With r2SCAN+SOC, we obtain for the tetragonal AsCeORu(100) surface (space group P4/nmm) (4.1 Å film) a density of states N(E) averaged over approximately EF ± 0.2 eV of 0.737 states/eV per atom, a largest atomic spin magnetic moment of 0.605 Bohr magnetons and a magnitude of the largest atomic orbital magnetic moment of 0.172 Bohr magnetons.
Calculations on Pt substituting for Al in Co2AlSi2 (space group P-3m1) (1 in 6) with LDA yield a density of states N(E) averaged over approximately EF ± 0.4 eV of 0.451 states/eV per atom.